DFT results

zinc orthosilicate-II; Boltzmann equation in r2SCAN; proportion of κ<sub>L</sub> due to wave-like phonon tunnelling at 300 K (Boltzmann equation, r2SCAN): 2.49 %; lattice thermal conductivity anisotropy ratio κ<sub>max</sub>/κ<sub>min</sub> at 300 K (BTE, r2SCAN): 1.08; lattice thermal conductivity along the least conductive direction at 300 K (BTE, r2SCAN): 10.36 W/(m·K); r2SCAN Boltzmann-equation mean phonon linewidth relative to frequency at 300 K: 1.32 %; lattice thermal conductivity (κ<sub>xx</sub> + κ<sub>yy</sub> + κ<sub>zz</sub>)/3 at 300 K in r2SCAN: 10.64 W/(m·K)
Na<sub>2</sub>HgF<sub>6</sub> in P2<sub>1</sub>/c, ISPIN = 1; r2SCAN meta-GGA; formation enthalpy: -1.88 eV per atom
GaAlN2 in P3m1; HSE06 hybrid DFT; calculated minimum vertical gap between the valence and conduction bands: 4.25 eV; calculated E<sub>g</sub> (with SOC): 4.24 eV
ordered Mg<sub>0.2</sub>Zn<sub>0.8</sub>Te in P3m1; AMSET without the carriers' screening of phonons (r2SCAN's bands fitted to HSE06's, with spin-orbit coupling); n-type carrier mobility at 900 K computed with AMSET: 91 cm² V⁻¹ s⁻¹; AMSET power factor at 900 K and optimal electron doping: 14.2 μW/(cm K²); AMSET-predicted Seebeck coefficient α at 900 K for 10¹⁹ cm⁻³ electron doping: -243 uV/K; ZT at optimal n-type doping (T = 900 K, assumed κ<sub>L</sub>): 0.47; electron POP scattering rate at 900 K (undoped crystal): 81.8 per ps; ratio of POP to total scattering rate for electrons in the pristine crystal at T = 900 K: 90 %
V<sub>2</sub>PtC in P6<sub>3</sub>/mmc; r2SCAN meta-GGA; G-modulus: 128 GPa; Young's modulus E: 330 GPa
La<sub>2</sub>Pd<sub>3</sub>Si (10-14) in R-3m; r2SCAN meta-GGA; specific surface energy: 1.04 J m-2
ordered Sr<sub>0.25</sub>Ca<sub>0.75</sub>MgSi<sub>2</sub>O<sub>6</sub> in P2; r2SCAN+rVV10 (remark: without LO-TO splitting); highest-frequency Γ mode without LO–TO splitting: 1156 cm-1
Ca<sub>2</sub>Zr<sub>3</sub>S<sub>8</sub> in R-3m, temperature: 300; Boltzmann equation in PET-MAD, on a structure that the potential relaxed and DFT didn't; MLIP-BTE ⟨κ<sub>lat</sub>⟩ at 300 K: 4.11 W/(m·K); maximum directional lattice thermal conductivity κ<sub>lat</sub> at T = 300 K (BTE with MLIP force constants): 4.49 W/(m·K); lattice contribution to the thermal conductivity at 300 K, minimized over direction (Boltzmann equation, ML interatomic potential): 3.34 W/(m·K); anisotropy factor κ<sub>lat</sub>(max)/κ<sub>lat</sub>(min) at T = 300 K from the BTE with MLIP force constants: 1.35; MLIP-BTE average κ<sub>lat</sub> at 300 K with no isotope scattering: 4.14 W/(m·K); MLIP-predicted mean relative line width of the phonon modes at 300 K from the Peierls-Boltzmann equation: 2.71 %
Sc<sub>12</sub>Ni<sub>5</sub>Al in Immm; r2SCAN meta-GGA; formation enthalpy: -0.35 eV per atom
rhombohedral perovskite lanthanum gallium oxide, carriers: electrons; HSE06 hybrid DFT; HSE06 electron effective mass along the lightest direction: 0.37 m_0; HSE06 conduction-band effective mass in the heavy-mass direction: 0.57 m_0; assured electron density-of-states effective mass (HSE06): 0.49 m_0; HSE06 Fermi surface complexity factor for electrons: 1; assured electron Fermi-surface complexity factor N<sub>v</sub>*K* at the HSE06 level: 1; min[E<sub>CB2</sub>(k) − E<sub>CB1</sub>(k)] for k near the CBM (HSE06): 0.57 eV
LuBiO3 in R3c; HSE06 with spin-orbit coupling where it matters, at 300 K; n-type DOS effective mass m<sub>d</sub>* at the HSE06 level: 1.71 m_0
HfAu in P4/nmm, (110) surface; r2SCAN meta-GGA; E<sub>vac</sub> − E<sub>F</sub>: 4.46 eV
ordered HgSe<sub>0.5</sub>S<sub>0.5</sub> in P-4m2; r2SCAN meta-GGA; formation enthalpy: -0.22 eV per atom
V<sub>5</sub>C<sub>2</sub> in P-1; PBEsol with the coupling to phonons; Sommerfeld coefficient: 13.02 mJ/(mol K²)
Ba<sub>2</sub>Ge<sub>2</sub>Te<sub>5</sub> in Pna2<sub>1</sub>; HSE06 hybrid DFT; net spin moment: 0.00 μ_B/atom
tetragonal La2SmSi2 in P4/mbm, no. 127; r2SCAN+rVV10; bulk modulus K: 66 GPa
defect chalcopyrite zinc gallium telluride in I-4; ensemble Monte Carlo (on r2SCAN's valleys corrected by HSE06); electron drift velocity reduction from E<sub>peak</sub> to 2E_peak: 14 %; electron v<sub>d</sub>,max: 0.52 10⁷ cm/s; E-field to attain 90% of max. electron velocity: 43 kV/cm; μ<sub>e</sub> along the field (Monte Carlo): 180 cm² V⁻¹ s⁻¹; average carrier energy for electrons under a 100 kV/cm applied field: 0.240 eV; electron ⟨v⟩ over the first 50 nm travelled at F = 100 kV/cm: 0.67 10⁷ cm/s
Ba<sub>3</sub>Mo<sub>2</sub>O<sub>9</sub> in C2/c; HSE06 hybrid DFT; ε<sub>inf</sub>: 4.10; lowest optical phonon frequency ω<sub>opt</sub>(Γ): 34 cm-1; highest Γ-point phonon frequency including LO–TO splitting: 905 cm-1
sodalite-type Sr<sub>4</sub>Al<sub>6</sub>O<sub>12</sub>Se (2 1 1); r2SCAN+rVV10; specific surface energy: 1.44 J m-2
TbGa<sub>3</sub> (10-10) in P6<sub>3</sub>/mmc; r2SCAN meta-GGA; E<sub>vac</sub> − E<sub>F</sub>: 3.27 eV
Tb<sub>5</sub>S<sub>7</sub> (0 0 1) in C2/m; r2SCAN+rVV10; specific surface energy: 0.84 J m-2
AgAlSiO<sub>4</sub> in R3c; r2SCAN meta-GGA; density: 2.97 g cm⁻³; E<sub>compound</sub> − E<sub>competing</sub> phases: 68 meV per atom; cohesive energy per atom: 5.69 eV per atom
Rb5Bi2Sb2 in C2/m; r2SCAN+rVV10; plasma frequency along the b axis: 1.70 eV; plasma frequency ω<sub>p</sub> along c: 0.64 eV; largest plasma energy ħω_p along any direction: 1.70 eV
Ti3Al in P63/mmc; r2SCAN meta-GGA; bandwidth of hyperbolic dispersion: 0.00 eV; chroma C*: 2; L*: 79; CIELAB a*: 1; CIE 1976 colour parameter b*: -1; minimum plasma frequency over polarization directions: 1.65 eV
Ti2Mo2C3 in C2/m, (101) surface; DFT (PBEsol); specific surface energy: 2.40 J m-2
Ag<sub>3</sub>AuO<sub>2</sub> in R-3m; r2SCAN meta-GGA; density: 8.61 g cm⁻³; E<sub>compound</sub> − E<sub>competing</sub> phases: 21 meV per atom; cohesive energy per atom: 3.10 eV per atom
Nb<sub>2</sub>Te<sub>4</sub>O<sub>13</sub> in Pc; r2SCAN meta-GGA; density: 5.27 g cm⁻³
PbFCl-type lanthanum sulfofluoride; r2SCAN meta-GGA; density: 5.50 g cm⁻³; E<sub>compound</sub> − E<sub>competing</sub> phases: -42 meV per atom; cohesive energy per atom: 6.05 eV per atom [lab value: density 5.581 g/cm³ (tetragonal PbFCl type, X-ray density)]
TeSe2 in C2; rev-vdW-DF2; mean atomic volume: 27.5 Å3/atom
GaTi<sub>8</sub>N<sub>4</sub> (3 1 0) in I4/m; r2SCAN meta-GGA; specific surface energy: 2.07 J m-2
spinel cadmium aluminum oxide (1 0 0) in Fd-3m, alternative slab cut; r2SCAN meta-GGA (remark: may be polar); specific surface energy: 1.84 J m-2
CsCu<sub>3</sub>O<sub>2</sub> in P-3m1, temperature: 300; Boltzmann equation in PET-MAD, on a structure that the potential relaxed and DFT didn't; coherence (tunnelling) conductivity normalised to total κ<sub>L</sub> at 300 K (BTE, MLIP force constants): 9.66 %; four-phonon scattering rate normalized to the total rate for heat-carrying phonons at 300 K (BTE with MLP force constants): 18.9 %; phonon MFP at 50% of cumulative κ<sub>L</sub> at 300 K from the Boltzmann transport equation with an MLIP: 3.7 nm; lattice thermal conductivity κ<sub>a</sub> at 300 K (Boltzmann transport, ML potential): 1.64 W/(m·K); phononic thermal conductivity κ<sub>ph</sub> parallel to the crystallographic b axis at 300 K from the BTE with a machine learning potential (MLP): 1.64 W/(m·K); phonon thermal conductivity along the c axis at 300 K from the BTE with an ML potential: 0.63 W/(m·K)